Calculated properties

HSE06 hybrid DFT gives the vacancy–B complex (Vac<sub>N</sub>–B<sub>Al</sub>) in AlN (charge 0, spin 1/2, about Cs symmetry, nucleus: Al with 4 N at 1.88 to 1.94 Å, 3.01 Å from the atom with the most spin) a quadrupole coupling eQVzz/h of ²⁷Al of 3.09 MHz, a field-gradient asymmetry η of 0.58, a net spin on the atom (in its Voronoi cell) of 0.009 electrons, a net s spin on the atom (in its PAW sphere) of 0.002 electrons, a net p spin on the atom (in its PAW sphere) of 0.002 electrons and a net d spin on the atom (in its PAW sphere) of 0.001 electrons.